First-principles data

| formula | symmetry | case | method | remark | wavenumber of the lowest-lying optical phonon at the Brillouin zone centre (negative if imaginary) [1/cm] |
|---|---|---|---|---|---|
| spinel MnGa2O4 | - | - | MACE-MPA-0 (machine-learned potential) | - | 119.4 |
| SiGe | P21/m | -2% biaxial strain in the (001) plane | DFT-r2SCAN | - | 86.78 |
| ThPt2Si2 | I4/mmm | biaxially strained by -3.6% in the (100) plane, cell otherwise fixed | PET-MAD-S 1.6 (machine-learned potential) | - | 71.41 |
| MoPdSi2 | P21 | - | PET-OMat-S (machine-learned potential) | - | 106.4 |
| Mn2NiSn | Ama2 | - | PET-OMat-S (machine-learned potential) | - | 113.7 |
| TiSn | P63/mmc | - | rev-vdW-DF2 | - | 47.22 |
| TaWS4 | P-6m2 | - | rev-vdW-DF2 | - | 19.96 |
| GeSe | - | sheet, -1.5% biaxial strain in its plane | PET-OMAD-S (machine-learned potential) | - | 72.53 |
| Ruddlesden-Popper Sr2TiO4 | I4/mmm | +0.75% biaxial strain in the (100) plane | DFT-r2SCAN | - | 110.7 |
| Tl4C3 | R-3m | - | PET-MAD-S 1.6 (machine-learned potential) | - | 27.29 |
| Nb2AlC MAX phase | P63/mmc | - | DFT-PBE | - | 82.58 |
| LaYAl2O6 | P4/mmm | - | MACE-MPA-0 (machine-learned potential) | - | -62.87 |
| Nb2C | P-3m1 | -1% biaxial strain in the (0001) plane | DFT-PBEsol | - | 158.6 |
| rhombohedral Al4C3 | - | - | DFT-PBEsol | - | 167.8 |
| FeNiC2O6 | R-3 | - | PET-OMat-S (machine-learned potential) | not the ground state | 191.5 |
| ordered Ge0.125Si0.875 | P-43m | - | GFN1-xTB (tight binding) | - | 99.53 |